Formula, Symmetry, Case, Functional, Remark, Result, expt.
γ-copper(I) iodide (110) surface, -, 6.3 Å thick film, HSE03, -, theoretical lowest direct bandgap 2.510 eV, bulk CuI (F-43m): band gap 2.95 eV (298 K)
HgCd2S2Se (11-20) surface, P3m1, 6.4 Å thick film, PBE, -, average nearest-neighbor distance 2.539 Å; film thickness t from the outermost nuclear positions 4.754 Å; minimum interatomic distance 2.490 Å, -
fcc copper (111) surface, -, 4.1 Å thick film, RPBE, -, density of electronic states g(E) within roughly 0.2 eV on either side of the Fermi level 0.335 states/eV per atom, -
Hf3S5Se, P3m1, "neutral hafnium self-interstitial (Hf_i), 36 atoms/cell", LDA, doubtful, total spin magnetic moment of the cell 0.004 Bohr magnetons, -